Simulation summary

Compound & Space group & System & Method & Remark & Isotropic ⁶⁹Ga hyperfine coupling a [MHz] & Axial ⁶⁹Ga hyperfine coupling b (A∥ = a + 2b) [MHz] \\
\hline
wurtzite gallium nitride & P6$_{3}$mc & K substituting for Ga, charge 0, spin 1, about Cs symmetry, nucleus: Ga with 4 N at 1.94 to 2.00 Å, 4.95 Å from the atom with the most spin & r²SCAN on HSE06 geometries & the isotropic part lacks core polarization; in a test radical the isotropic part was over 25% off the all-electron value & -4.70 & 0.09 \\
β-Ga2O3 & C2/m & Zn on Ga's site next to interstitial H, charge +1, spin 1/2, on the Ga site with 4 O at a mean 1.84 Å, about C1 symmetry, nucleus: Ga with 6 O at 1.92 to 2.06 Å, 2.04 Å from the atom with the most spin & r²SCAN on HSE06 geometries & the isotropic part lacks core polarization; in a test radical the isotropic part was over 25% off the all-electron value & -46.2 & -0.45 \\